formula  case  method  remark  reactive adsorption energy from the gas (negative if exothermic) [eV]
CO$_{2}$ on GaN(0001) with 75% of top Ga sites capped by NH$_{2}$ and 25% by NH$_{3}$  coverage 0.95 per nm², reacted: CH2NO2 (with NH2 from the surface, on Ga)  rev-vdW-DF2//r2SCAN+rVV10  not checked against measurements; the slab has an unscreened polarization field; other products may be lower  -0.63
Hf(NEtMe)4 adsorbed on hydroxylated monoclinic HfO2(-111), with 2.3 terminal OH, 2.3 bridging OH and 2.3 H2O per nm²  coverage 0.76 per nm², reacted: HfC12H33N4 (with H from the surface, on Hf and O)  r2SCAN+rVV10  not checked against measurements; other products may be lower  -2.60
acetylacetone (enol) adsorbed on bare rutile GeO2(110)  coverage 0.93 per nm², reacted: split into C5H7O2 (on Ge) and H (on O), 1 O-H bond opened  ωB97M-V//r2SCAN+rVV10  depends on the slab's thickness; other products may be lower  -2.83
Hf(NMe2)4 adsorbed on bare diamond(100), with symmetric dimers (2×1)  coverage 0.99 per nm², reacted: split into HfC8H23N4 (on C) and H (on C), 1 C-H bond opened  RPBE-D3//r2SCAN+rVV10  the same calculation in r2SCAN+rVV10 missed its lab check; other products may be lower  -5.80
HCOOH adsorbate on a hydroxylated In$_{2}$O$_{3}$(111) surface (bixbyite structure) with a bridging OH coverage of 3.4 per nm²  coverage 0.56 per nm², reacted: split into CHO2 (on In) and H (on O), 1 O-H bond opened  HSE06-D3//r2SCAN+rVV10  not checked against measurements; other products may be lower  -1.72
SiMe3Cl adsorbed on hydroxylated α-Al2O3(1-102), with 4.1 terminal OH and 4.1 bridging OH per nm²  coverage 0.82 per nm², reacted: split into SiC3H9 (on O) and Cl (on Al), 1 Si-Cl bond opened  ωB97M-V//r2SCAN+rVV10  not checked against measurements; other products may be lower  -1.87
B2H6 adsorbed on bare β-Si3N4(0001)  coverage 0.67 per nm², reacted: split into B2H5 (on N and Si) and H (on Si), 2 B-H bonds opened  r2SCAN+rVV10  not checked against measurements; the surface is metastable, as it has a lower form; other products may be lower  -4.10
MoCl$_{5}$ adsorbate on a hydroxylated Y$_{2}$O$_{3}$(111) surface (bixbyite structure) with a bridging OH coverage of 3.1 per nm²  coverage 0.52 per nm², reacted: split into MoOCl4 (with O from the surface, on Y) and Cl (on Y), 1 Mo-Cl bond opened  rev-vdW-DF2//r2SCAN+rVV10  not checked against measurements; other products may be lower  -4.01
adsorbed Si$_{2}$Cl$_{6}$ on clean In$_{0.5}$Ga$_{0.5}$As(110)  coverage 0.69 per nm², reacted: split into Si2Cl5 (on As) and Cl (on Ga), 1 Si-Cl bond opened  HSE06-D3//r2SCAN+rVV10  the same calculation in r2SCAN+rVV10 missed its lab check; the alloy is an ordered stand-in; other products may be lower  -1.88
CO2 adsorbed on bare θ-TaN(0001), ending in Ta  coverage 1.12 per nm², reacted: split into O (on Ta) and CO (on Ta), 1 C-O bond opened  r2SCAN+rVV10  this method missed its lab check; the surface is metastable, as it has a lower form; other products may be lower  -5.89
HBr adsorbed on bare GaSb(110)  coverage 0.63 per nm², reacted: split into Br (on Ga) and H (on Sb), 1 Br-H bond opened  RPBE-D3//r2SCAN+rVV10  the same calculation in r2SCAN+rVV10 missed its lab check; other products may be lower  -0.93
Ta(NMe2)5 adsorbed on fluorinated rutile TiO2(110), with 5.2 terminal F and 5.2 bridging F per nm²  coverage 0.87 per nm², reacted: TaC10H30N5F (with F from the surface, unbound), 1 N-N bond formed  rev-vdW-DF2//r2SCAN+rVV10  not checked against measurements; electrons probably enter the slab's conduction band, so it's sensitive to the cell and method; depends on the slab's thickness; the surface is metastable, as it has a lower form; other products may be lower  -1.70
Hf(NEtMe)4 adsorbed on Ge(100)-(2×1), with one OH and one H on each dimer, and every OH on the same side of the row  coverage 0.39 per nm², reacted: HfC12H33N4 (with H from the surface, on O)  HSE06-D3//r2SCAN+rVV10  not checked against measurements; other products may be lower  -2.48
InMe3 adsorbed on bare 4H-SiC(11-20)  coverage 0.93 per nm², reacted: split into InCH3 (on C and Si), CH3 (on Si) and CH3 (on C), 2 In-C bonds opened  r2SCAN+rVV10  this method missed its lab check; other products may be lower  -5.30
Sn(NMe2)4 adsorbed on fluorinated rutile SnO2(110), with 4.7 terminal F and 4.7 bridging F per nm²  coverage 0.78 per nm², reacted: its Sn on 2 F, rearranged, and in the adsorbate 1 Sn-N bond opened and 1 N-N bond formed  RPBE-D3//r2SCAN+rVV10  not checked against measurements; electrons probably enter the slab's conduction band, so it's sensitive to the cell and method; depends on the slab's thickness; other products may be lower  -2.44
α-cristobalite SiO$_{2}$(101) with 4.9 Si-CH$_{3}$ per nm² and adsorbed NO  coverage 0.61 per nm², reacted: CH3NO (with CH3 from the surface, on Si)  RPBE-D3//r2SCAN+rVV10  not checked against measurements; other products may be lower  -0.49
adsorbed PH$_{3}$ on clean RuO$_{2}$(110)  coverage 0.85 per nm², reacted: split into PH2 (on O and Ru) and H (on Ru), 1 P-H bond opened  rev-vdW-DF2  the same calculation in r2SCAN+rVV10 missed its lab check; other products may be lower  -1.95
MoCl$_{5}$ on bare beta-Ga$_{2}$O$_{3}$(010)  coverage 0.73 per nm², reacted: split into MoCl3 (on O) and 2 × Cl (on Ga), 2 Mo-Cl bonds opened  RPBE-D3//r2SCAN+rVV10  not checked against measurements; the surface is metastable, as it has a lower form; other products may be lower  -4.66
Hf(NEtMe)4 adsorbed on Si0.5Ge0.5(100), with OH on each dimer's Si and H on its Ge, on alternate sides of the row  coverage 0.41 per nm², reacted: HfC12H33N4 (with H from the surface, on O)  RPBE-D3//r2SCAN+rVV10  not checked against measurements; one random arrangement of the alloy; other products may be lower  -2.09
O2 adsorbed on a free monolayer of MoSe2  coverage 0.66 per nm², reacted: split into O (on Mo) and SeO (with Se from the surface, unbound), 1 O-O bond opened  rev-vdW-DF2//r2SCAN+rVV10  not checked against measurements; other products may be lower  -1.36
SiMe3(NMe2) adsorbed on amorphous Ta2O5 with 4.7 OH per nm²  coverage 0.79 per nm², reacted: SiC5H16N (with H from the surface, unbound)  ωB97M-V//r2SCAN+rVV10  not checked against measurements; one small patch, and a learned potential made the glass; the surface is metastable, as it has a lower form; other products may be lower  -1.43
GeH4 adsorbed on bare Cu(100)  coverage 0.99 per nm², reacted: split into GeH3 (on Cu) and H (on Cu), 1 Ge-H bond opened  vdW-DF2  the same calculation in r2SCAN+rVV10 missed its lab check  -0.15
SiH2I2 adsorbed on bare AlN(10-10)  coverage 1.08 per nm², reacted: split into SiH2I (on Al and N) and I (on Al), 1 I-Si bond opened  RPBE-D3//r2SCAN+rVV10  not checked against measurements; other products may be lower  -3.72
adsorbed CO$_{2}$ on bare Ta(110)  coverage 0.81 per nm², reacted: split into CO (on Ta) and O (on Ta), 1 C-O bond opened  r2SCAN+rVV10  this method missed its lab check; other products may be lower  -5.50
SiH3(NMe2) adsorbed on bare monoclinic ZrO2(001)  coverage 0.93 per nm², reacted: split into SiC2H8N (on O and Zr) and H (on Zr), 1 Si-H bond opened  rev-vdW-DF2//r2SCAN+rVV10  not checked against measurements; the surface is metastable, as it has a lower form; other products may be lower  -2.35
HfCp(NMe2)3 adsorbed on bare C54-TiSi2(001)  coverage 0.64 per nm², reacted: split into HfC6H18N3 (on Si and Ti) and C5H5 (on Ti), 5 Hf-C bonds opened  optB88-vdW  not checked against measurements; the thin slab distorts; the surface is metastable, as it has a lower form; other products may be lower  -2.68
CF$_{2}$ on H-precovered Co(0001) at one monolayer, H in fcc hollows  coverage 1.19 per nm², reacted: CHF2 (with H from the surface, on Co)  vdW-DF2  not checked against measurements; other products may be lower  -1.55
C$_{2}$H$_{4}$ adsorbate on the Ti-terminated face of bare TiN(111)  coverage 1.08 per nm², reacted: split into C2H2 (on Ti) and 2 × H (on Ti), 2 C-H bonds opened  vdW-DF2  the same calculation in r2SCAN+rVV10 missed its lab check; other products may be lower  -4.19
substrate-free MoS$_{2}$ monolayer with sulfur vacancies on 1/16 of its top-face S sites and adsorbed NF$_{3}$  coverage 0.72 per nm², reacted: split into NF2 (unbound) and F (on Mo), 1 F-N bond opened  ωB97M-V//r2SCAN+rVV10  not checked against measurements; other products may be lower  -2.33
Hf(NMe2)4 adsorbed on bare tetragonal SrTiO3(001), TiO2-ended  coverage 0.83 per nm², reacted: split into HfC6H18N3 (on O and Ti) and C2H6N (on Ti), 1 Hf-N bond opened  HSE06-D3//r2SCAN+rVV10  not checked against measurements; the real surface's reconstruction is left out; other products may be lower  -5.90
dimethylaminotrimethylsilane (DMATMS) inhibitor on uncovered Ru(10-10)  coverage 1.09 per nm², reacted: split into SiC4H12N (on Ru) and CH3 (on Ru), 1 Si-C bond opened  rev-vdW-DF2  the same calculation in r2SCAN+rVV10 missed its lab check; other products may be lower  -2.51
SiH$_{2}$I$_{2}$ on clean hexagonal La$_{2}$O$_{3}$(0001)  coverage 0.83 per nm², reacted: split into SiH2I (on La and O) and I (on La), 1 I-Si bond opened  HSE06-D3//r2SCAN+rVV10  not checked against measurements; other products may be lower  -3.27